Calculated properties

At the DFT (LDA) level, a sheet of BSe in Fmm2 (4 layers) (remark: doubtful) shows a mean electron effective mass of 0.32 m_e.

At the mTASK level, Ce2SO3 in Pn-3m (remark: doubtful) shows a mean electron effective mass of 3.60 m_e.

According to DFT (PBEsol), Pb6Ca4As6O24BrCl in P-3, No. 147 has a mean electron effective mass of 1.00 m_e.

According to OFR2, a sheet of InS in R-3m (4 layers) has a mean electron effective mass of 0.21 m_e.